Calculated properties

- 4H-SiC, gallium at the silicon position next to silicon on the carbon site, 4H polytype, charge 0, Cs symmetry, local vibrational mode: the 2nd highest of 2, in a phonon gap: DFT-r2SCAN (remark: its lab check passed, but had no case like this) isotope shift of the harmonic wavenumber (³⁰Si in place of ²⁸Si at the defect's Si) -9.5 cm-1, isotope shift of the harmonic wavenumber (³⁰Si in place of ²⁸Si at a Si 2.15 Å from the defect's Si) -5.8 cm-1
- zinc-blende GaSb (F-43m), vacancy of Sb next to interstitial H, charge 0, Cs symmetry, local vibrational mode: the 2nd highest of 3, a bend or wag of H across its bond to Ga: DFT-r2SCAN isotope shift of the harmonic wavenumber (D in place of the defect's H) -137.3 cm-1, harmonic H/D wavenumber ratio (D in place of the defect's H) 1.398
- ZnO, silver at the zinc position next to nitrogen at the oxygen position, charge +2, C1 but nearly Cs symmetry, local vibrational mode: the only one, mainly a stretch of O-N: DFT-r2SCAN (remark: its lab check passed, but had no case like this) isotope shift of the harmonic wavenumber (¹⁵N in place of ¹⁴N at the defect's N) -24.0 cm-1, isotope shift of the harmonic wavenumber (¹⁸O in place of ¹⁶O at an O 1.27 Å from the defect's N) -34.5 cm-1
- zinc-blende AlAs (F-43m), O on As's site next to a vacancy of Al, charge 0, C3v symmetry, local vibrational mode: the 2nd highest of 5: DFT-r2SCAN (remark: the ground state's spin is unsure; may lie within the host's longitudinal optical band) isotope shift of the harmonic wavenumber (¹⁸O in place of ¹⁶O at the defect's O) -3.5 cm-1
- GaN, cadmium at the gallium position next to sulfur at the nitrogen position, charge 0, Cs symmetry, local vibrational mode: the highest of 3, in a phonon gap: DFT-r2SCAN (remark: its lab check passed, but had no case like this) isotope shift of the harmonic wavenumber (³⁴S in place of ³²S at the defect's S) -9.5 cm-1
- GaAs, silicon at the arsenic position next to an arsenic vacancy, charge +2, Cs symmetry, local vibrational mode: the 2nd highest of 3: DFT-r2SCAN isotope shift of the harmonic wavenumber (³⁰Si in place of ²⁸Si at the defect's Si) -10.9 cm-1
- cubic In2O3, hafnium at the indium position next to an oxygen self-interstitial, charge -1, C1 symmetry, local vibrational mode: the 5th highest of 5, mostly of atoms other than the defect's O: DFT-r2SCAN (remark: its lab check passed, but had no case like this; may lie within the host's longitudinal optical band) isotope shift of the harmonic wavenumber (¹⁸O in place of ¹⁶O at the defect's O) -1.9 cm-1
- CuAu-type GaInAs2, sulfur at the arsenic position next to a gallium vacancy, In and Ga in alternate (001) planes (the real alloy is mostly random), charge -2, Cs symmetry, local vibrational mode: the highest of 2, mainly a stretch of Ga-S: DFT-r2SCAN isotope shift of the harmonic wavenumber (³⁴S in place of ³²S at the defect's S) -6.6 cm-1
- cubic diamond (C), beryllium at a substitutional site next to a hydrogen interstitial defect, charge 0, Cs symmetry, local vibrational mode: the 2nd highest of 3: DFT-r2SCAN (remark: may depend on the cell's size and k-points) isotope shift of the harmonic wavenumber (D in place of the defect's H) -513.7 cm-1, harmonic H/D wavenumber ratio (D in place of the defect's H) 1.308, isotope shift of the harmonic wavenumber (¹³C in place of ¹²C at a C 1.10 Å from the defect's H) -6.9 cm-1
- monoclinic ZrO2 (No. 14), aluminum at the zirconium position next to carbon at the oxygen position, charge +2, at a 3-fold site of O, C1 symmetry, local vibrational mode: the 2nd highest of 2, mainly a stretch of O-C: DFT-r2SCAN (remark: its lab check passed, but had no case like this) isotope shift of the harmonic wavenumber (¹³C in place of ¹²C at the defect's C) -25.0 cm-1, isotope shift of the harmonic wavenumber (¹⁸O in place of ¹⁶O at an O 1.39 Å from the defect's C) -14.7 cm-1
- α-quartz GeO2 (P3121), Hf on Ge's site next to P on Ge's site, charge +1, C1 symmetry, local vibrational mode: the 4th highest of 9, mostly of atoms other than the defect's P: DFT-r2SCAN (remark: its lab check passed, but had no case like this; may lie within the host's longitudinal optical band) isotope shift of the harmonic wavenumber (¹⁸O in place of ¹⁶O at an O 1.55 Å from the defect's P) -35.0 cm-1
- beta-Ga2O3, nitrogen at the oxygen position next to zinc at the gallium position, charge +3, at a 4-fold site of Ga and a 3-fold site of O, C1 but nearly Cs symmetry, local vibrational mode: the 2nd highest of 2, an asymmetric O-N-O stretch: DFT-r2SCAN (remark: its lab check passed, but had no case like this; may lie within the host's longitudinal optical band) isotope shift of the harmonic wavenumber (¹⁵N in place of ¹⁴N at the defect's N) -12.7 cm-1